Simulation summary

| crystal | system | method | remark | result |
|---|---|---|---|---|
| BaTiO3 (perovskite, 8 f.u. cell, 2 Ca in place of Ba, 2 Zr in place of Ti) | solid solution modeled by a single SQS, zero applied stress, Cm space group, a ≤ b ≤ c in pseudocubic notation | r²SCAN+rVV10 | not checked against measurements; its symmetry isn't settled | lattice constant a 3.992 Å; unit-cell edge length b 3.992 Å; length of lattice vector c 4.123 Å; cell volume per formula unit 65.72 Å3; average inter-octahedral bond angle at the shared anions 171.3 °; maximum deviation of the cell angles from 90° 0.4 ° |
| P-4m2 phase of InAlP2 in which silicon substitutes for 12.5% of the indium atoms (1.4×10²¹ dopants per cm³) | ordered-alloy model, periodic arrangement of neutral dopant atoms, cell size and shape as in the undoped r2SCAN bulk | r2SCAN meta-GGA | the same calculation in HSE06 missed its lab check | Δm*_opt/m*_opt due to SOC (rigid-band undoped host, same electron count) 1 % |
| gaseous LaCp2Br | name: bromobis(cyclopentadienyl)lanthanum | ωB97X-D3(BJ) | - | Hirshfeld charge on La 0.67 e; net charge on each Cp ligand from Hirshfeld population analysis -0.15 e; Hirshfeld charge on Br -0.37 e |
| Pca2₁ HfO2 with La on 6.25% and Nb on 6.25% of the cation sites | (001) layer, -2% biaxial strain, one quasi-random Hf28La2Nb2O64 structure, lowest polarization-inversion path found with no constraint on the path, 32 formula units | r2SCAN meta-GGA | not checked against measurements | ferroelectric switching barrier 31.2 meV per formula unit |